Calculations on a (110) slab of YKFr2Br6 (Fm-3m) (16.5 Å film) with DFT-HSE06 yield a theoretical electronic band gap of 5.0 eV.
Calculations on a neutral Al-on-Ge antisite in Zr3CuAl3Ge2 (P-62m) (27-atom cell) with HISS yield a density of states within about 0.4 eV of the Fermi energy of 0.246 states/eV per atom.
Calculations on RhRuTi2 (Fm-3m) with PBEsol+DMFT yield a largest screened d-shell local moment in the paramagnetic phase of 0.131 Bohr magnetons and a largest instantaneous d-electron local moment of 1.573 Bohr magnetons.
With DFT-PBEsol, we obtain for Ga2Au2Ba (I4/mmm) a theoretical electronic band gap of 0.0 eV.